Task: estimate the DFT (r2SCAN) result for AlB3P2As2 [P3m1, No. 156] (remark: without LO-TO splitting).
Answer: ω_max(Γ) 744 1/cm

Task: estimate the DFT (r2SCAN) result for AlBN2 [R3m] (at 3 GPa) (remark: without LO-TO splitting).
Answer: ω_max(Γ) 1035 1/cm

Task: estimate the DFT (PBEsol) result for beryllium zinc cadmium sulfide (BeZn2CdS4) [P-42m, No. 111] (remark: without LO-TO splitting).
Answer: ω_max(Γ) 491 1/cm

Task: estimate the SevenNet-0 (machine-learned potential) result for CuPd5As [P4/mmm] (remark: without LO-TO splitting).
Answer: ω_max(Γ) 207 1/cm